{"compound": "outward diffusion of O at the Si-terminated ZrSi2(021) surface", "system": "axes c < a < b, the most weakly bound atom of an adsorbed layer of 9.8 O atoms/nm² (6 per cell), with the others left on the surface, from its most stable site 2.58 to 5.16 Å deep to that up to 2.58 Å deep", "method": "BEEF-vdW on rescaled rev-vdW-DF2 geometries", "remark": "not checked against measurements", "overall barrier (without zero-point energy) [eV]": 1.05}
{"compound": "amorphous InGaZnO4 with 6.9 OH/nm²", "system": "reaction O-H* + O-Zr(NEtMe)3* → (O)2Zr(NEtMe)2* + HNEtMe (later ligand exchange; following O-H* + Zr(NEtMe)4 → O-Zr(NEtMe)3* + HNEtMe; the grafted Zr is bonded to one O and one OH of the surface), 1.16 nm² cell", "method": "rev-vdW-DF2//r2SCAN+rVV10", "remark": "r2SCAN+rVV10 missed its lab check on barriers; a higher saddle may lie on the way; may be largely strain; one patch of a glass that a learned potential made; other bonds change too; the forward barrier counts from a state in which a bond has already changed; the saddle covers only a later part of the step; the saddle may be that of another motion", "overall barrier (largest rise from any state to a later one, desorption included) [eV]": 0.88}
{"compound": "α-cristobalite SiO2(101) surface with 4.9 single silanol groups/nm²", "system": "reaction O-H* + LaCp3 → O-La(C5H5)2* + CpH (first ligand exchange), 1.63 nm² cell", "method": "r2SCAN+rVV10", "remark": "this method missed its lab check on barriers; the path ends above the lowest product, and the step's own rise may be far lower", "overall barrier (largest rise from any state to a later one, desorption included) [eV]": 1.32}
{"compound": "inward diffusion of O at the Ni-terminated δ-Ni2Si(100) surface", "system": "axes b < a < c, the most weakly bound atom of an adsorbed layer of 9.6 O atoms/nm² (5 per cell), with the others left on the surface, from its most stable site on the surface to that up to 2.15 Å deep", "method": "rev-vdW-DF2", "remark": "not checked against measurements; metastable, as a structure with another adatom moved lies lower; magnetic, but relaxed without spin; the highest saddle may be that of a move along the surface; the saddle leads to a state with another adatom moved", "overall barrier (without zero-point energy) [eV]": 0.62, "zero-point correction to the barrier [eV]": -0.03}
{"compound": "F penetration into γ-TiAl through its Al-terminated (110) surface", "system": "indices of the four-atom cell, the most weakly bound atom of an adsorbed layer of 10.2 F atoms/nm² (7 per cell), with the others left on the surface, from its most stable site on the surface to that up to 2.15 Å deep", "method": "r2SCAN+rVV10 on rescaled rev-vdW-DF2 geometries", "remark": "not checked against measurements; the slab may have a lower magnetic state; a lower route may have been missed", "overall barrier (without zero-point energy) [eV]": 2.48}
{"compound": "inward B diffusion at the tetragonal MoSi2(110) surface with Mo/Si termination", "system": "1.9 B atoms/nm², from its most stable site up to 2.15 Å deep to that 2.15 to 4.3 Å deep", "method": "rev-vdW-DF2", "remark": "not checked against measurements; metastable, as a structure with a displaced host atom lies lower; the saddle leads to a state with a displaced host atom", "overall barrier (without zero-point energy) [eV]": 1.86, "zero-point correction to the barrier [eV]": -0.03, "rate prefactor (300 °C) [s⁻¹]": 8.3e+12}
{"compound": "hydroxylated α-Al2O3(0001) with 15.3 bridging OH/nm²", "system": "reaction O-H* + O-HfCl3* → (O)2HfCl2* + HCl (later ligand exchange; following O-H* + HfCl4 → O-HfCl3* + HCl; the grafted Hf is bonded to one O and two OH of the surface), 1.37 nm² cell", "method": "ωB97M-V//r2SCAN+rVV10", "remark": "r2SCAN+rVV10 missed its lab check on barriers; a lower path may exist; the path ends above the lowest product, and the step's own rise may be far lower", "overall barrier (largest rise from any state to a later one, desorption included) [eV]": 2.20}
{"compound": "N out-diffusion at the Si/Ti-terminated TiSi(210) surface", "system": "axes b < c < a, the most weakly bound atom of an adsorbed layer of 5.1 N atoms/nm² (5 per cell), with the others left on the surface, from its most stable site 2.15 to 4.3 Å deep to that up to 2.15 Å deep", "method": "BEEF-vdW on rescaled rev-vdW-DF2 geometries", "remark": "not checked against measurements", "overall barrier (without zero-point energy) [eV]": 1.04}